Crystal	Symmetry	Theory	Remark	Result
AlTeBr3Cl4	R3, no. 146	r2SCAN+D4	-	energy above the lowest-energy combination of other phases 23 meV per atom
Te3O8	C2, no. 5	r2SCAN+rVV10	without LO-TO splitting	highest optical phonon frequency at Γ 820 cm^-1
Rh2BaC	P4/mmm, no. 123	PBEsol with the coupling to phonons	-	γ 4.42 mJ/(mol K²)
wurtzite magnesium telluride	-	r2SCAN+rVV10	-	lowest Γ-point optical vibrational wavenumber 40 cm^-1; maximum zone-center phonon frequency with LO-TO splitting 291 cm^-1; average frequency ω_avg of the polar lattice vibrations 241 cm^-1
Sc3SrP3	Pmma, no. 51	r2SCAN	-	highest magnetic moment on any atom 0.11 Bohr magnetons; saturation magnetisation μ_0M_s 0.00 T; magnitude of the spin polarisation P at the Fermi energy 0.0 %
MoCaBa2O6	Fm-3m, no. 225	r2SCAN with independent particles and HSE06's gap, at long wavelengths	-	long-wavelength birefringence in the independent-particle approximation 0.000; n(0) (IPA) 2.14
NdCoO3	R-3c	r2SCAN	4f levels left out	calculated Eg 0.69 eV
TaLiN2	R-3m, no. 166	r2SCAN	-	heat of formation -1.23 eV atom⁻¹